Sc3Se4 (space group C2/m) | r²SCAN | distance between the nearest scandium and selenium atoms 2.67 Å
La3MnFeS7 (space group P63) | r²SCAN | distance between the nearest iron and sulfur atoms 2.23 Å | distance between the nearest manganese and sulfur atoms 2.56 Å | distance between the nearest lanthanum and sulfur atoms 2.87 Å
CaBi2O4 (space group C2/c) | r²SCAN | distance between the nearest bismuth and oxygen atoms 2.04 Å | distance between the nearest calcium and oxygen atoms 2.30 Å
tetragonal barium titanate | r²SCAN | distance between the nearest titanium and oxygen atoms 1.82 Å | distance between the nearest barium and oxygen atoms 2.79 Å
D024 TiPt3 (space group P63/mmc) | r²SCAN | smallest platinum–platinum separation d_min 2.77 Å | distance between the nearest titanium and platinum atoms 2.77 Å
Ba5Pt2O9 (space group P321) | r²SCAN | distance between the nearest platinum and oxygen atoms 2.02 Å | distance between the nearest barium and oxygen atoms 2.59 Å
Pd(AsF6)2 (space group P-1) | r2SCAN+rVV10 | distance between the nearest arsenic and fluorine atoms 1.69 Å | distance between the nearest palladium and fluorine atoms 2.18 Å
triclinic tungsten trioxide | r²SCAN | distance between the nearest tungsten and oxygen atoms 1.76 Å